Simulation summary

MnCo3Ge2 [No. 164] | r2SCAN meta-GGA | electrons per atom (filled shells, Mn 3d): 5.8 | band centre from the Fermi level (filled shells, Mn 3d): -2.57 eV | electrons per atom (filled shells, Co 3d): 8.0 | band centre from the Fermi level (filled shells, Co 3d): -2.11 eV | electrons per atom (filled shells, Ge 4s): 1.4 | band centre from the Fermi level (filled shells, Ge 4s): -9.98 eV
Sc2IrGa3 [No. 69] | r2SCAN meta-GGA | electrons per atom (filled shells, Sc 3d): 1.8 | band centre from the Fermi level (filled shells, Sc 3d): -2.34 eV | electrons per atom (filled shells, Ir 5d): 8.1 | band centre from the Fermi level (filled shells, Ir 5d): -2.76 eV | electrons per atom (filled shells, Ga 4s): 1.1 | band centre from the Fermi level (filled shells, Ga 4s): -7.14 eV
NiIrTe4 [No. 10] | r²SCAN+rVV10 | electrons per atom (filled shells, Te 5p): 4.1 | band centre from the Fermi level (filled shells, Te 5p): -3.51 eV
Li4SBr2 [P4122] | r2SCAN meta-GGA | electrons per atom (filled shells, S 3p): 5.5 | band centre from the valence band top (filled shells, S 3p): -0.70 eV | electrons per atom (filled shells, Br 4p): 5.7 | band centre from the valence band top (filled shells, Br 4p): -2.48 eV
CsInO2 [Pna21] | r2SCAN meta-GGA | electrons per atom (filled shells, O 2p): 5.1 | band centre from the valence band top (filled shells, O 2p): -1.00 eV
La4AgSe2S [No. 10] | r²SCAN+rVV10 | electrons per atom (filled shells, Se 4p): 4.4 | band centre from the Fermi level (filled shells, Se 4p): -4.21 eV | electrons per atom (filled shells, S 3p): 4.5 | band centre from the Fermi level (filled shells, S 3p): -4.36 eV
Ga2AlTe3 [C2/m] | r²SCAN+rVV10 | electrons per atom (filled shells, Ga 4s): 1.2 | band centre from the valence band top (filled shells, Ga 4s): -6.35 eV | electrons per atom (filled shells, Ga 4p): 1.9 | electrons per atom (filled shells, Al 3p): 1.9 | electrons per atom (filled shells, Te 5s): 1.7 | band centre from the valence band top (filled shells, Te 5s): -11.09 eV
Ta2MnFe3 [No. 194] | r2SCAN meta-GGA | electrons per atom (filled shells, Ta 5d): 4.1 | band centre from the Fermi level (filled shells, Ta 5d): -2.48 eV | electrons per atom (filled shells, Mn 3d): 5.8 | band centre from the Fermi level (filled shells, Mn 3d): -2.56 eV | electrons per atom (filled shells, Fe 3d): 6.7 | band centre from the Fermi level (filled shells, Fe 3d): -2.75 eV
NZP-type SrZr4(PO4)6 | r2SCAN meta-GGA | electrons per atom (filled shells, Zr 4d): 1.7 | band centre from the valence band top (filled shells, Zr 4d): -3.75 eV | electrons per atom (filled shells, P 3p): 1.0 | band centre from the valence band top (filled shells, P 3p): -4.89 eV | electrons per atom (filled shells, O 2p): 5.0 | band centre from the valence band top (filled shells, O 2p): -2.56 eV
SbF5 [C2/c] | r²SCAN+rVV10 | electrons per atom (filled shells, Sb 5s): 0.6 | band centre from the valence band top (filled shells, Sb 5s): -7.15 eV | electrons per atom (filled shells, Sb 5p): 0.8 | band centre from the valence band top (filled shells, Sb 5p): -3.79 eV | electrons per atom (filled shells, F 2p): 5.5 | band centre from the valence band top (filled shells, F 2p): -1.73 eV
Ho(SeO3)F [No. 14] | r2SCAN meta-GGA | electrons per atom (filled shells, Ho 5d): 1.1 | band centre from the valence band top (filled shells, Ho 5d): -3.62 eV | electrons per atom (filled shells, Se 4p): 2.1 | band centre from the valence band top (filled shells, Se 4p): -4.69 eV | electrons per atom (filled shells, O 2p): 4.9 | band centre from the valence band top (filled shells, O 2p): -2.58 eV
LiSr2CoN2 [No. 136] | r2SCAN meta-GGA | electrons per atom (filled shells, Co 3d): 7.6 | band centre from the valence band top (filled shells, Co 3d): -1.73 eV | electrons per atom (filled shells, N 2p): 4.7 | band centre from the valence band top (filled shells, N 2p): -2.50 eV
C17H11Cl2CuHgN5 [No. 2] | r²SCAN+rVV10 | electrons per atom (filled shells, N 2p): 3.5 | band centre from the valence band top (filled shells, N 2p): -4.05 eV | electrons per atom (filled shells, H 1s): 0.7 | band centre from the valence band top (filled shells, H 1s): -6.04 eV | electrons per atom (filled shells, Cl 3p): 5.7 | band centre from the valence band top (filled shells, Cl 3p): -1.50 eV
C16H14N4 [No. 2] | r²SCAN+rVV10 | electrons per atom (filled shells, C 2p): 2.7 | band centre from the valence band top (filled shells, C 2p): -5.62 eV | electrons per atom (filled shells, H 1s): 0.7 | band centre from the valence band top (filled shells, H 1s): -6.83 eV | electrons per atom (filled shells, N 2p): 3.5 | band centre from the valence band top (filled shells, N 2p): -5.14 eV
Y3Pd2In [P4/mmm] | r2SCAN meta-GGA | electrons per atom (filled shells, Y 4d): 2.0 | band centre from the Fermi level (filled shells, Y 4d): -2.26 eV | electrons per atom (filled shells, Pd 4d): 9.3 | band centre from the Fermi level (filled shells, Pd 4d): -3.39 eV | electrons per atom (filled shells, In 5s): 1.2 | band centre from the Fermi level (filled shells, In 5s): -5.72 eV
double perovskite Sr2YbIrO6 | r2SCAN meta-GGA | electrons per atom (filled shells, O 2p): 5.0 | band centre from the Fermi level (filled shells, O 2p): -3.64 eV